Formula, Symmetry, Case, Theory, Remark, ΔE_B(B 1s) relative to the perfect crystal [eV]
BN, F-43m, "C on N's site next to Mg on B's site, charge 0, atom: B with 1 C at 1.55 Å and 3 N at 1.56 to 1.60 Å, 1.5 Å from the defect", PBEsol ΔSCF on r²SCAN geometries, "such values missed their lab check, which had only other elements", -0.50